Computed values

Compound & Space group & System & Theory & Mean outward relaxation of the nearest neighbours around the defect [Å] & Maximum host-atom displacement [Å] \\
\hline
MoSTe & Cm & neutral S vacancy (site 3 of 3), 27-atom cell & rVV10 & -0.013 & 0.083 \\
HfZrN2O & Cm, No. 8 & neutral vacancy on the nitrogen sublattice (V_N) (site 4 of 6), 30-atom cell & r²SCAN & 0.053 & 0.092 \\
matlockite PbFCl & - & neutral vacancy on the lead sublattice (V_Pb), 24-atom cell & GGA-PBE & 0.260 & 0.466 \\
CsScCl3 & P63/mmc, No. 194 & neutral vacancy on the chlorine sublattice (V_Cl), 30-atom cell & GGA-PBE & -0.049 & 0.128 \\
AgAl & P-6m2, No. 187 & neutral vacancy on the aluminum sublattice (V_Al), under +0.8% of biaxial strain in the (0001) plane, 36-atom cell & GGA-PBEsol & -0.033 & 0.065 \\
O3-LiCoO2 & - & neutral vacancy on the cobalt sublattice (V_Co), 28-atom cell & r²SCAN & 0.165 & 0.179 \\
Ti2CN & R-3m, No. 166 & neutral vacancy on the carbon sublattice (V_C), 28-atom cell & GGA-PBEsol & 0.105 & 0.108 \\
VSi2 & P3112, No. 151 & neutral vacancy on the vanadium sublattice (v_V), 27-atom cell & r²SCAN & -0.031 & 0.112 \\
orthorhombic FeS2 & - & neutral vacancy on the iron sublattice (V_Fe), 24-atom cell & GGA-PBE & 0.057 & 0.086 \\
MgZn4O5 & R-3m & neutral Mg vacancy, 40-atom cell & r²SCAN & 0.148 & 0.151 \\
In2Al2P3Bi & Pm, No. 6 & neutral aluminum-on-indium antisite (Al_In) (next to 1 Bi and 3 P), 32-atom cell & r²SCAN & -0.146 & 0.161 \\
TeSO6 & R-3 & neutral S-on-Te antisite, 32-atom cell & GGA-PBEsol & -0.150 & 0.684 \\
In4N2PSb & P1 & neutral P vacancy, 32-atom cell & r²SCAN & -0.285 & 0.650 \\
NbSeTe & Cm, No. 8 & neutral tellurium-on-niobium antisite (Te_Nb) (next to 2 Se and 4 Te), 27-atom cell & PBE+D3(BJ) & 0.157 & 0.647 \\
Y2GeSiO7 & Cm, No. 8 & neutral vacancy on the yttrium sublattice (V_Y), 33-atom cell & GGA-PBEsol & 0.430 & 0.898 \\
Ga3AlAs2Sb2 & P3m1 & neutral Sb vacancy (site 2 of 2), 32-atom cell & DFT-LDA & -0.288 & 0.544 \\
Cd2SeTe & P3m1, No. 156 & neutral vacancy on the cadmium sublattice (V_Cd) (site 2 of 6), 36-atom cell & GGA-PBE & -0.300 & 0.305 \\
TaMoS3Se & P3m1, No. 156 & neutral selenium-on-molybdenum antisite (Se_Mo), 24-atom cell & rev-vdW-DF2 & 0.110 & 0.154 \\
GeSi9 & I-4, No. 82 & neutral germanium-on-silicon antisite (Ge_Si) (site 2 of 3), 40-atom cell & GGA-PBEsol & 0.040 & 0.040 \\
tetragonal WO3 & P4/nmm, No. 129 & neutral vacancy on the oxygen sublattice (V_O) (next to 2 W), 32-atom cell & GGA-PBEsol & 0.159 & 0.171 \\
Sr2GaSbO6 & I4/m & neutral Sb vacancy, 40-atom cell & r²SCAN & 0.072 & 0.181 \\
InGa2AlO6 & R3, No. 146 & neutral aluminum-on-gallium antisite (Al_Ga) (site 2 of 2), 40-atom cell & GGA-PBEsol & -0.053 & 0.063 \\
modified spinel Mg2SiO4 & - & neutral vacancy on the magnesium sublattice (V_Mg) (site 2 of 3), 28-atom cell & GGA-PBEsol & 0.104 & 0.185 \\
ZrRe2 & P63/mmc, No. 194 & neutral vacancy on the zirconium sublattice (V_Zr), 36-atom cell & r²SCAN & -0.043 & 0.184 \\